nickel monoaluminide (NiAl) in Pm-3m, La-on-Al substitution by DFT (r2SCAN) => magnetic moment of La 0 μB, relaxation volume 20.1 Å³, shortest La-Ni distance 2.64 Å, shortest La-Al distance 3.00 Å